DFT results

Ni(CH$_{3}$N(CH$_{3}$)CH$_{2}$C(CH$_{3}$)O) on the Al/Ni-terminated NiAl(110) surface / rev-vdW-DF2 / minimum Ni-Ni bond length between adsorbate and surface: 2.35 Å / nearest surface Al distance from adsorbate Ni: 2.40 Å / nearest surface Al distance from adsorbate O: 1.82 Å / Ni–C bond length in the adsorbate: 2.00 Å / r$_{max}$(C–C), adsorbate-internal bonds: 1.53 Å / C–O bond length in the adsorbate: 1.36 Å
NiH(tmeda)Cl adsorbed on Ni(111), tmeda: tetramethylethylenediamine / rev-vdW-DF2 (remark: some starts fell apart, so it may be short-lived) / minimum Ni-Ni bond length between adsorbate and surface: 2.38 Å / nearest surface Ni distance from adsorbate Cl: 2.32 Å / nearest surface Ni distance from adsorbate H: 1.76 Å / maximum Ni-N bond length within the adsorbate: 2.12 Å / maximum C-N bond length within the adsorbate: 1.49 Å / C–C bond length in the adsorbate: 1.51 Å